Q: What does r²SCAN give for orthorhombic CsZnScSe2S (No. 63) (elements: metals)?
A: The ΔE for the lowest-energy site swap of two unlike atoms is 1.49 eV.

Q: What does r²SCAN give for the orthorhombic ZrIr (111) surface (No. 63)?
A: The specific surface energy is 1.79 J m⁻².

Q: What does r²SCAN give for monoclinic Al2Si34C35O (No. 6)?
A: The E_compound − E_competing phases is 28 meV/atom.

Task: estimate the r²SCAN result for tetragonal SrZrSb (No. 129).
Answer: modulus of rigidity (G) 32 GPa and Young's modulus E 81 GPa

Task: estimate the r²SCAN result for the tetragonal AgZn2GaO4 (101) surface (No. 121).
Answer: IP 5.86 eV

Q: What does r²SCAN give for cubic Y4C3 (No. 220)?
A: The modulus of rigidity (G) is 28 GPa and the Young's modulus E is 76 GPa.

Task: estimate the r²SCAN+D4 result for nevskite (BiSe) (P-3m1).
Answer: crystal density 7.88 g/cm^3, E_compound − E_competing phases 5 meV/atom and density of states at the Fermi level 0.06 per eV per atom
When it is measured, the density is 7.98 g/cm³.

Task: estimate the HSE result for RbBr (Cmcm).
Answer: calculated E_g^dir 5.48 eV
In the lab, RbBr (Fm-3m) shows a band gap of 7.7 eV (single crystal).